First-principles data

Sn:ZrO₂ in the antipolar Pbca phase, 6.25 cation% Sn, in-plane cell vectors of the polar phase's (001) plane scaled by +2% biaxial strain, own orientation of lowest energy, one special quasi-random Zr₃₀Sn₂O₆₄ cell; r²SCAN+rVV10 (remark: not checked against measurements); smallest of the three pseudocubic lattice parameters 4.946 angstrom; median of the three pseudocubic lattice parameters 5.158 angstrom; longest cell edge in the pseudocubic setting 5.381 angstrom
polar Pca2₁ phase of Hf₀.₅Zr₀.₅O₂ with 3.12 cat.% Sr and compensating vacancies on 1.56% of O sites, in-plane cell vectors of the polar phase's (001) plane scaled by 0% biaxial strain, own orientation of lowest energy, one special quasi-random Zr₁₆Hf₁₅SrO₆₃ cell; DFT (PBEsol) (remark: not checked against measurements); smallest of the three pseudocubic lattice parameters 5.040 angstrom; median of the three pseudocubic lattice parameters 5.080 angstrom; longest cell edge in the pseudocubic setting 5.253 angstrom